DFT results

Compound; Symmetry; Case; Method; Remark; Result
(10-10)-oriented LaScPd2Ga2 surface; No. 164; t_film = 7.7 Å; HSE; -; calculated bandgap 0.0 eV
B2 NiAl; No. 221; -; PBEsol+DMFT; -; "largest persistent d-electron local moment in the paramagnet 0.049 Bohr magnetons; largest equal-time local magnetic moment of any d shell 0.930 Bohr magnetons"
(001)-oriented LuPO4 surface; No. 88; t_film = 5.5 Å; HISS; doubtful: it includes the strain energy of another functional's geometry; surface energy 0.8 J/m^2
TiCu2Sb; No. 123; -; vdW-DF3-opt1; -; electronic density of states near the Fermi level (within about 0.4 eV) 0.497 states/eV per atom
(100)-oriented Na2TlPS4 surface; No. 121; t_film = 14.1 Å; HISS+SOC; -; calculated bandgap 3.4 eV
Ba3LaSn2O9; No. 164; neutral vacancy on the oxygen sublattice (6-fold site), 30-atom supercell, elemental reference states; optB88-vdW; doubtful: it includes the strain energy of another functional's geometry; energy of formation 0.4 eV
AuAg4; -; (001) surface slab, ~10 Å thick ({100} of the parent cubic lattice), outermost Ag replaced by Li; mBEEF; -; electron work function 2.9 eV
(110)-oriented NbRuNiAl surface; No. 216; t_film = 8.6 Å; BLYP; -; electronic density of states near the Fermi level (within about 0.2 eV) 0.801 states/eV per atom
NiB; No. 15; aluminum substitutional on boron, 1 in every 16 substituted; r²SCAN; -; substitution energy 1.6 eV
C3N2H4I; C2/m; sheet, 1 layer; HSEsol; -; ionization potential (IP) 6.2 eV
(100)-oriented Mg2Au2Ag3 surface; No. 12; t_film = 8.8 Å; DFT-LDA; doubtful: it includes the strain energy of another functional's geometry; surface energy 1.3 J/m^2
PbC2N2S2; No. 15; neutral antisite nitrogen on the sulfur sublattice, 28-atom supercell, elemental reference states; HSE; -; energy of formation 2.0 eV
Ge3Si2C; No. 156; neutral antisite silicon on the germanium sublattice (next to 1 C), 54-atom supercell, elemental reference states; SevenNet-0 (machine-learned potential); -; energy of formation -0.4 eV
rhombohedral CrCl3; R-3; -; vdW-DF-cx; doubtful; effective mass of electrons 2.59 m_e
(11-20)-oriented SrCuP surface; No. 187; t_film = 18.2 Å; PET-OMat-S (machine-learned potential); -; surface energy 0.9 J/m^2
Rb10CuAuO4Te2; I4/mmm; -; RS-DDH; -; "photon energy at which the absorption coefficient reaches 10 μm⁻¹ 4.739 eV; 589 nm reflectivity 7.524 %; refractive index n (λ = 589 nm) 1.756; 589 nm extinction coefficient 0.000; refractive index n (λ = 193 nm) 2.359; 193 nm extinction coefficient 0.674"